DFT results

## tetragonal ordered CaMgSi$_{0.75}$Ge$_{0.25}$ (space group No. 107)
HSE06 results
density: 2.446 g cm⁻³
mean nearest-neighbour distance: 2.876 Å
a-axis length: 6.203 Å
cell parameter along the c axis: 14.63 Å
avg. distance from Ge to its 9 NNs: 3.007 Å
avg. distance from Si to its 9 NNs: 3.001 Å

## Sr6SeTe5 (space group C2/m)
HSE06 results
a-axis length: 8.119 Å
b: 14.06 Å
cell parameter along the c axis: 8.114 Å
density: 4.728 g cm⁻³
mean nearest-neighbour distance: 3.259 Å
β (conventional cell): 109.5 °

## tetragonal ordered Mg$_{0.5}$Cd$_{0.5}$S$_{0.5}$Se$_{0.5}$ (space group No. 123)
PBEsol+D3(BJ) results
near-Fermi-level density of states (DOS, window half-width ≈ 0.2 eV): 0.096 states/eV per atom

## (11-20)-oriented rhombohedral Fe$_{4}$PtNi$_{3}$ surface (space group No. 160), thickness t = 3.8 Å
r²SCAN results
electron work function: 4.33 eV

## hexagonal Ag$_{2}$PdSn (space group No. 187), In-on-Pd substitution (InPd), 1 in every 9 substituted
HISS results
remark: doubtful
near-Fermi-level density of states (DOS, window half-width ≈ 0.4 eV): 0.322 states/eV per atom

## (0 1 0)-oriented orthorhombic Pd$_{2}$P surface (space group No. 36), thickness t = 8.3 Å
PBEsol results
electron work function: 5.15 eV

## TaNb3C2 (space group Pmc21)
PBEsol results
volume per atom: 13.7 Å3/atom

## (1 0 0)-oriented tetragonal MgZn$_{2}$Se$_{3}$ surface (space group No. 119), thickness t = 10.1 Å
PBEsol results
ionisation energy: 5.82 eV

## (11-20)-oriented rhombohedral LaHfAs$_{2}$ surface (space group No. 166), thickness t = 10.0 Å
r²SCAN results
electron work function: 3.26 eV

## trigonal RuIrPd (space group No. 156), neutral vacant Pd site (VPd) (site 1 of 2), 54-atom host supercell
r²SCAN results
average outward movement of the atoms coordinating the defect site: -0.041 Å
maximum host-atom displacement Δr$_{max}$: 0.055 Å

## Ta2VW3 (space group P4/mmm), neutral O interstitial, 24-atom cell
r2SCAN+rVV10 results
near-Fermi-level density of states (DOS, window half-width ≈ 0.4 eV): 0.573 states/eV per atom

## (1 1 1)-oriented cubic In$_{3}$Sn surface (space group No. 221), thickness t = 8.1 Å
HSE06 results
remark: doubtful
near-Fermi-level density of states (DOS, window half-width ≈ 0.2 eV): 0.334 states/eV per atom

## (11-20)-oriented trigonal Al$_{2}$WO$_{6}$ surface (space group No. 162), thickness t = 4.8 Å
PBEsol results
specific surface energy: 1.31 J/m^2

## monoclinic ZrNbNO$_{3}$ (space group No. 4), neutral vacant O site (VO) (next to 1 Nb and 2 Zr), 24-atom host supercell
HSE06 results
calculated widest band gap in the vicinity of the Fermi level: 2.406 eV
calculated E$_{LUMO}$ − E$_{HOMO}$: 1.000 eV

## monoclinic ZrSnPtS$_{6}$ (space group No. 8)
r2SCAN+rVV10 results
avg. distance from S to its 3 NNs: 2.517 Å

## monoclinic CaCdZn$_{2}$ (space group No. 11)
MACE-MPA-0 (machine-learned potential) results
volume per atom: 21.5 Å3/atom

## (1 1 0)-oriented tetragonal Ga$_{2}$GeTe surface (space group No. 122), thickness t = 4.2 Å
HSE06 results
calculated min. direct gap: 1.769 eV

## orthorhombic Co$_{4}$Pt$_{3}$Ni (space group No. 71)
PBEsol results
calculated E$_{gap}$: 0.00 eV

## rhombohedral Cu$_{2}$MoCl$_{6}$ (space group No. 148)
MS-B86bl results
remark: doubtful: it includes the strain energy of another functional's geometry
formation energy from the elements: -0.52 eV atom⁻¹

## trigonal BaMgZn$_{2}$Al$_{2}$ (space group No. 164), neutral vacant Mg site (VMg), 24-atom supercell, elemental reference states
SevenNet-0 (machine-learned potential) results
formation enthalpy: 0.88 eV

## Mg2Fe3Sn (space group R-3m), Pb substituting for Mg, 1 in 8
PBEsol results
substitution energy: 0.69 eV

## hexagonal Zr$_{2}$BTe (space group No. 194), neutral vacant Te site (VTe), 32-atom supercell, elemental reference states
MS-PBEl results
remark: doubtful: it includes the strain energy of another functional's geometry
formation enthalpy: 3.29 eV

## Fe5Pt4Pd (space group P2/m)
r²SCAN results
calculated E$_{gap}$: 0.00 eV

## (0 1 0)-oriented orthorhombic SrMg$_{2}$O$_{3}$ surface (space group No. 71), thickness t = 8.3 Å
HISS+SOC results
EA: 1.21 eV